Computed values

bixbyite In2O3, manganese dopant on an indium site (MnIn), charge 0, spin 2, on the In site with 6 O at a mean 2.19 Å, about C2 symmetry, nucleus: Mn with 6 O at 1.93 to 2.30 Å, part of the defect and with the most spin
functional: PBEsol on HSE06 geometries
remark: transition-metal guests' couplings missed their lab check; the orbital term is left out, and may be large
⁵⁵Mn Fermi contact parameter: -61.0 MHz
⁵⁵Mn dipolar HFC constant (A∥ − A_iso)/2: 21.8 MHz

monoclinic HfO2, manganese dopant on a hafnium site (MnHf), charge -1, spin 2, about C1 symmetry, nucleus: Mn with 6 O at 1.88 to 2.26 Å, part of the defect and with the most spin
functional: HSE
remark: transition-metal guests' couplings missed their lab check; the orbital term is left out, and may be large
⁵⁵Mn Fermi contact parameter: -134 MHz
⁵⁵Mn dipolar HFC constant (A∥ − A_iso)/2: 30.6 MHz

Si, interstitial manganese atom (Mn_i), charge 0, spin 3/2, about C3v symmetry, nucleus: Mn with 10 Si at 2.42 to 2.79 Å, part of the defect and with the most spin
functional: HSE
remark: transition-metal guests' couplings missed their lab check; the orbital term is left out, and may be large
⁵⁵Mn Fermi contact parameter: -144 MHz
⁵⁵Mn dipolar HFC constant (A∥ − A_iso)/2: 8.52 MHz

InGaZnO4 in P2/m, Mn on Ga's site, Ga and Zn ordered in rows, charge +1, spin 3/2, about Cs symmetry, nucleus: Mn with 5 O at 1.78 to 2.02 Å, part of the defect and with the most spin
functional: PBEsol on HSE06 geometries
remark: transition-metal guests' couplings missed their lab check; the orbital term is left out, and may be large
⁵⁵Mn Fermi contact parameter: -109 MHz
⁵⁵Mn dipolar HFC constant (A∥ − A_iso)/2: -10.5 MHz

4H-SiC, manganese dopant on a silicon site (MnSi), 4H polytype, charge 0, spin 3/2, on the hexagonal site of Si, about C3v symmetry, nucleus: Mn with 4 C at 1.96 to 2.00 Å, part of the defect and with the most spin
functional: PBEsol on HSE06 geometries
remark: transition-metal guests' couplings missed their lab check; may be spin-contaminated; the orbital term is left out, and may be large
⁵⁵Mn Fermi contact parameter: -66.5 MHz
⁵⁵Mn dipolar HFC constant (A∥ − A_iso)/2: 29.7 MHz

gallium nitride (GaN), manganese dopant on a gallium site (MnGa), charge -1, spin 5/2, about C3v symmetry, nucleus: Mn with 4 N at 2.07 to 2.08 Å, part of the defect and with the most spin
functional: HSE
remark: transition-metal guests' couplings missed their lab check; the orbital term is left out, and may be large
⁵⁵Mn Fermi contact parameter: -108 MHz
⁵⁵Mn dipolar HFC constant (A∥ − A_iso)/2: 0.18 MHz